Calculated properties

According to TM, a (110)-oriented surface of cubic Sc2RuIr intermetallic [No. 225] (6.7 Å film) has a N(E) within ~0.2 eV of E_F of 0.980 states/eV per atom. At the rev-vdW-DF2 level, monoclinic SrGe2I6 [No. 12] shows a volume per atom of 39.1 A^3/atom. At the r²SCAN level, neutral Al_Sc in hexagonal Sc2ZrAl6 intermetallic [No. 191] (54-atom cell) shows a N(E) within ~0.4 eV of E_F of 0.352 states/eV per atom. According to PBEsol, tetragonal Be2CuGaSe4 (beryllium copper gallium selenide) [No. 121] has a theoretical largest eigenvalue gap in the neighborhood of the Fermi level of 1.602 eV and a theoretical occupied-unoccupied gap of 1.602 eV. At the HISS level, monoclinic Ca3Mg2Ga4 intermetallic [No. 12] shows a N(E) within ~0.4 eV of E_F of 0.351 states/eV per atom. At the PBEsol level, monoclinic Fe2Co5Ni4Pd intermetallic [No. 12] shows a crystal density of 9.454 g cm⁻³, a mean nearest-neighbour distance of 2.422 angstrom, an a-axis lattice constant of 10.49 angstrom, a unit-cell edge length b of 3.547 angstrom, a c-axis lattice parameter of 7.860 angstrom and a lattice parameter β (conventional cell) of 116.1 degrees. At the r²SCAN level, tetragonal In2AlPSb2(100) [No. 119] (8.8 Å film) shows a conduction band minimum below the vacuum level of 3.85 eV. At the r2SCAN+rVV10 level, Mn_Ir in orthorhombic CaMg4Ir intermetallic [No. 51] (1 in 4) shows a N(E) within ~0.4 eV of E_F of 0.519 states/eV per atom, a spin polarization near E_F of -5.87 %, a net magnetic moment of the simulation cell (spin only) of 3.559 μ_B and a maximum site-projected spin moment of 4.132 μ_B. At the rVV10 level, a two-dimensional structure of monoclinic InGaSe3 (indium gallium selenide) [No. 11] (4 layers) shows a cleavage energy E_cl of -0.17 J/m2. At the LDA level, Ag substituting for In in CuIn2Bi2 [C2/c] (1 in 12) shows a N(E) within ~0.4 eV of E_F of 0.403 states/eV per atom. According to HSE06, neutral N_C in orthorhombic Nb3CN2 [No. 36] (24-atom cell) has a N(E) within ~0.4 eV of E_F of 0.263 states/eV per atom. At the HSE06 level, Ni_Pt in tetragonal Ba2PtZn3Ga4 intermetallic [No. 115] (1 in 4) shows a N(E) within ~0.4 eV of E_F of 0.406 states/eV per atom. According to MGGAC, P_O (next to 2 Ti and 1 V) in orthorhombic WTi2VO8 (tungsten titanium vanadium oxide) [No. 65] (1 in 16) (remark: not the ground state) has a N(E) within ~0.4 eV of E_F of 0.256 states/eV per atom, a spin polarization near E_F of 49.50 %, a net magnetic moment of the simulation cell (spin only) of 4.998 μ_B and a maximum site-projected spin moment of 2.372 μ_B. At the vdW-DF-cx level, a (11-20)-oriented surface of hexagonal ScAgGe (scandium silver germanide) [No. 187] (10.8 Å film) shows a work function of 4.00 eV. At the PET-OMat-S (machine-learned potential) level, a neutral Zn vacancy (site 3 of 3) in ScZr4Zn5 [P4/mmm] (40-atom cell, from the pure elements) shows a ΔE_f of 1.57 eV. At the rVV10 level, rhombohedral BaBi2O4 (barium bismuth oxide) [No. 166] shows a hole effective mass (harmonic mean over directions) of 1.117 mₑ, a VRH shear modulus G of 13.11 GPa, a Hill-averaged Young's modulus of 36.77 GPa, a C11 of 106.5 GPa and a C12 of 88.41 GPa. According to optB88-vdW, tetragonal BaZn2AsSb [No. 129] has a N(E) within ~0.2 eV of E_F of 0.266 states/eV per atom. At the GAM level, a neutral As-on-Ga antisite (site 4 of 4) in InGa4NAs4 [Cm] (30-atom cell) shows a theoretical occupied-unoccupied gap of 0.000 eV. According to r2SCAN+SOC, a two-dimensional structure of ZrWMoS6 (zirconium tungsten molybdenum sulfide) has an IP of 6.30 eV. At the r2SCAN+rVV10 level, Sn_Ge in tetragonal LaMnGe (lanthanum manganese germanide) [No. 129] (1 in 8) shows a N(E) within ~0.4 eV of E_F of 0.589 states/eV per atom, a spin polarization near E_F of -44.95 %, a net magnetic moment of the simulation cell (spin only) of 30.78 μ_B and a maximum site-projected spin moment of 4.053 μ_B. According to r²SCAN, Pd_Ge in tetragonal GeS2 [No. 122] (1 in 10) has a net magnetic moment of the simulation cell (spin only) of 2 μ_B and a maximum site-projected spin moment of 0.529 μ_B. According to HSE06, orthorhombic ordered In0.8Ga0.2P0.6Sb0.4 [No. 44] has a volume per atom of 28.0 A^3/atom. According to LDA, neutral V_Hg (site 2 of 2) in monoclinic ordered Hg0.375Zn0.625Te [No. 8] (32-atom cell) has a theoretical largest eigenvalue gap in the neighborhood of the Fermi level of 0.431 eV and a theoretical occupied-unoccupied gap of 0.000 eV. At the HSE06 level, orthorhombic Rh2Ni intermetallic [No. 59] shows a N(E) within ~0.2 eV of E_F of 0.661 states/eV per atom, a spin polarization near E_F of -23.69 % and a maximum site-projected spin moment of 1.159 μ_B.